With hybrid DFT (HSE06), we obtain for the point defect Zn_Ga (next to 6 Ga, 1 Ni and 6 Pd) in Ga4 Ni1 Pd3 [R3] (25% Zn) an electronic DOS in a window of about ±0.4 eV centered on the Fermi energy of 0.351 states/eV per atom. With vdW-DF, we obtain for Co2 Rh1 Sc3 [P4/mmm] a spin polarization near EF of 33.99 % and a largest local magnetic moment (spin contribution) of 0.393 Bohr magnetons. With r2SCAN+rVV10, we obtain for Co13Au2Ni12 [Cm] (close pair) an electronic DOS in a window of about ±0.4 eV centered on the Fermi energy of 0.884 states/eV per atom, a spin polarization near EF of -69.41 %, a total magnetic moment per cell of 32.71 Bohr magnetons and a largest local magnetic moment (spin contribution) of 2.006 Bohr magnetons. Calculations on Pb substituting for Hf (6-fold site) in Hf3Si2 [P4/mbm] (1 in 18) with hybrid DFT (HSE06) yield an electronic DOS in a window of about ±0.4 eV centered on the Fermi energy of 0.448 states/eV per atom. Calculations on Cl substituting for O (site 1 of 3) in Rb2MoO4 [C2/m] (1 in 16) with HSE06@PBE yield a theoretical max. energy gap near EF of 3.451 eV, a theoretical occupied-unoccupied gap of 2.288 eV, a total magnetic moment per cell of 1 Bohr magnetons and a largest local magnetic moment (spin contribution) of 0.629 Bohr magnetons. With hybrid DFT (HSE06), we obtain for the point defect Au_Cd in Cd1 Cs4 Pb2 Zn1 [C2/m] (1 in 4) an energy of substitution of 0.1 eV. With DFT (r2SCAN), we obtain for the (100) surface of NaSr3Sb2H [Immm] (7.1 Å film) a workfunction of 3.3 eV. Calculations on the point defect V_Br× (4-fold site) in Br4 Cd1 Na2 [Cmmm] (28-atom cell, from the pure elements) with hybrid DFT (HSE06) (remark: doubtful: it includes the strain energy of another functional's geometry) yield a defect formation enthalpy ΔHf of 3.6 eV. With PBEsol+DMFT, we obtain for the point defect Ni_Pt in Pt3 V1 [Pm-3m] (1 in 24) a maximum long-time d-shell magnetic moment in the paramagnetic phase of 1.433 Bohr magnetons and a maximum short-time (τ = 0) d-shell moment of 2.248 Bohr magnetons. Calculations on Ga3 La4 Ni1 [Pmm2] with hybrid DFT (HSE06) yield an electronic DOS in a window of about ±0.4 eV centered on the Fermi energy of 0.748 states/eV per atom. With DFT-LDA, we obtain for the (010) surface of IrB [Pnma] (7.7 Å film) an electronic DOS in a window of about ±0.4 eV centered on the Fermi energy of 0.306 states/eV per atom. Calculations on Br substituting for Te (4-fold site) in Rh3Te8 [R-3] (1 in 24) with hybrid DFT (HSE06) yield an electronic DOS in a window of about ±0.4 eV centered on the Fermi energy of 0.201 states/eV per atom. With r2SCAN+rVV10, we obtain for a (10-10)-oriented surface of Nb1 Pd1 Si1 [P-62m] (3.7 Å film) an electronic DOS in a window of about ±0.2 eV centered on the Fermi energy of 0.607 states/eV per atom. Calculations on the point defect Sn_Al (site 3 of 4) in Al4 C6 Hf2 Zr1 [R3m] (1 in 16) with hybrid DFT (HSE06) yield an electronic DOS in a window of about ±0.4 eV centered on the Fermi energy of 0.073 states/eV per atom. Calculations on sanguite (KCuCl3) [P21/c] with OFR2 (remark: not the ground state) yield a total magnetic moment per atom of 0.2 μB per atom. With DFT (PBEsol), we obtain for the point defect F_O (next to 1 B and 1 P) in stillwellite-type BaBPO5 (1 in 15) a total magnetic moment per cell of 1 Bohr magnetons and a largest local magnetic moment (spin contribution) of 0.137 Bohr magnetons. Calculations on SrAgZn [P-62m] with hybrid DFT (HSE06) yield a theoretical Eg of 0.0 eV. With HISS, we obtain for the (101) surface of MnFe2F8 [I-42m] (8.7 Å film) (remark: not the ground state) a largest local magnetic moment (spin contribution) of 4.409 Bohr magnetons. Calculations on a (100)-oriented surface of Hg1 Te5 Zn4 [I-4m2] (4.4 Å film) with hybrid DFT (HSE06) yield a theoretical smallest valence-to-conduction band gap at the same k-point of 2.539 eV. Calculations on the point defect Ag_Cd in Ba1 Cd4 Pt2 [P42/mnm] (1 in 16) with DFT (PBEsol) yield an electronic DOS in a window of about ±0.4 eV centered on the Fermi energy of 0.346 states/eV per atom. With MS-B86bl, we obtain for the point defect Nb_W (site 1 of 2) in Mo1 Te8 V1 W2 [Pmm2] (1 in 4) an electronic DOS in a window of about ±0.4 eV centered on the Fermi energy of 0.366 states/eV per atom, a spin polarization near EF of -17.03 %, a total magnetic moment per cell of 2.904 Bohr magnetons and a largest local magnetic moment (spin contribution) of 1.258 Bohr magnetons. With r2SCAN+rVV10, we obtain for Mo1 Se3 [Cmcm] a bulk modulus B0 of 40 GPa. Calculations on a (100)-oriented surface of Au1 Ba1 Mg1 [P4/nmm] (13.4 Å film) with r2SCAN+SOC yield a surface energy γ of 0.6 J m⁻². With MACE-MPA-0 (machine-learned potential), we obtain for Bi1 C3 Ti4 [R-3m] a lowest zone-center optical phonon frequency (negative if imaginary) of 68.69 cm⁻¹. Calculations on a (100)-oriented surface of H1 I2 K1 [I4/mcm] (3.9 Å film) with DFT (PBEsol) yield a surface energy γ of 0.1 J m⁻². With DFT (PBEsol), we obtain for Au2 Ga1 La2 [P4/mbm] an electronic DOS in a window of about ±0.4 eV centered on the Fermi energy of 0.702 states/eV per atom. With rev-vdW-DF2, we obtain for the point defect Al_Co× in Al2 Co1 Ta1 [P4/mmm] (32-atom cell) an electronic DOS in a window of about ±0.4 eV centered on the Fermi energy of 0.446 states/eV per atom, a spin polarization near EF of 1.27 %, a total magnetic moment per cell of 0.910 Bohr magnetons and a largest local magnetic moment (spin contribution) of 0.217 Bohr magnetons. Calculations on the (11-20) surface of KZnSb [P-6m2] (6.7 Å film) with DFT-LDA yield a surface energy γ of 0.6 J m⁻². Calculations on the point defect Zn_In in Au1 In1 Te3 Zr1 [P-1] (1 in 6) with hybrid DFT (HSE06) (remark: doubtful: it includes the strain energy of another functional's geometry) yield an energy of substitution of 0.9 eV. Calculations on Mo substituting for Ti (14-fold site) in Ti3MnRh2 [P4/mmm] (1 in 12) with DFT (r2SCAN) yield an a of 3.052 Å, a unit cell dimension c of 9.102 Å, a doped-site bond distance d_avg, averaged over the 14 nearest neighbours of 2.811 Å and a change in average atomic volume of 0.174 %. Calculations on a (11-20)-oriented surface of Co2 Y1 Zn1 [R3m] (8.0 Å film) with DFT-LDA (remark: doubtful: it includes the strain energy of another functional's geometry) yield a surface energy γ of 1.9 J m⁻². Calculations on a (110) film of Ti2CO (about 8 Å thick, with Ni for the outermost Ti) with HISS yield a theoretical Eg of 0.0 eV.